1. orthorhombic Zn₃Cd₂In₂S₈ (zinc cadmium indium sulfide) (space group F222, #22), -2.4% (001) biaxial strain: LDA strain energy 6.098 meV per atom, average of the two in-plane principal stresses (tension taken as positive) -1.911 GPa
2. triclinic RbCdSbBr₃Cl₃ (space group P1, #1), +0.8% uniaxial deformation along [100]: r2SCAN0+SOC calculated E_g 4.53 eV